Al2MnGe (001) surface (space group Cmcm, #63), 11.8 Å thick layer / DFT (PBEsol) / work function 3.7 eV
MgSiO3 ilmenite, Zn at the Mg position (ZnMg), site fraction 1/8 / GW (G₀W₀@r2SCAN) / theoretical widest gap near the Fermi level 8.719 eV / theoretical gap between filled and empty levels 8.719 eV; vs measured: undoped MgSiO3 (enstatite, Pbca): band gap = 8.8 eV (300 K, normal-incidence specular reflectance)
VW2Si6 (space group C222), (001) surface, 19.3 Å film / optB88-vdW (remark: doubtful: it includes the strain energy of another functional's geometry) / surface energy 2.2 J/m²
orthorhombic NiYO3 perovskite (001) surface, 5.1 Å thick layer / r2SCAN meta-GGA / magnetic moment 0.2 μB per atom
Zr3Hf2C2N3 (space group Cm, #8), neutral Zr antisite on the Hf site (ZrHf) (next to 6 N), pure-element reservoirs, 30-atom supercell / SCAN+rVV10 (remark: doubtful: it includes the strain energy of another functional's geometry) / formation energy -0.1 eV
Li4Sr4Bi3Sb (space group I4mm) / DFT (PBEsol) (remark: doubtful) / mean electronic relative permittivity 12.03 / long-wavelength refractive index (mean over directions) 3.468
PtNaCsAs2 (space group C2/c, #15), neutral Na monovacancy (VNa), pure-element reservoirs, 30-atom supercell / r2SCAN+D3(BJ)-ATM (remark: doubtful: it includes the strain energy of another functional's geometry) / formation energy 1.6 eV
NiY2Mg (space group P4/mmm, #123), Al at the Ni position (AlNi), 25% Al doping / r2SCAN meta-GGA / density of states within about 0.4 eV of the Fermi level 0.718 states/eV per atom